Calculated properties

1. Sc3BC3, (110) film, about 12 Å thick (on the ordered crystal's own axes), with Hf for the outermost Sc: HSE computed VBM–CBM gap 0.00 eV
2. CoPdSb₂ (space group P3̄m1), (101̄0) slab, 10.3 Å slab: HISS computed VBM–CBM gap 0.00 eV
3. LaVN₂ (space group P3₁21), (101̄0) slab, 11.2 Å slab: HSE computed VBM–CBM gap 0.00 eV
4. Ca₂Ni₂Ge, (100) slab, film thickness ~9 Å, plane indexed on the ordered lattice: HSE03 computed VBM–CBM gap 0.00 eV